crystal, symmetry, case, method, result
Yb5Si3, P63/mcm, -, PET-OMat-S (machine-learned potential), lowest zone-centre optic mode frequency (negative when imaginary) 20.62 cm-1
Rh₂CoSe₆(110) surface, "C2/m, No. 12", t_film = 14.3 Å, hybrid DFT (HSE06), vacuum work function 5.43 eV
Cr₂O₃, -, "(010) thin film, thickness ~8 Å, Mn replacing the outermost Cr atoms", DFT (r2SCAN), average DOS within approximately ±0.2 eV of the Fermi level 0.202 states/eV per atom; spin polarisation in the vicinity of the Fermi level 100 %; maximum site-projected spin moment 3.850 Bohr magnetons
Hf₃TaS₂TeSe₅, "Pm, No. 6", -, HSE06+D3(BJ), mean atomic volume 22.8 Å³/atom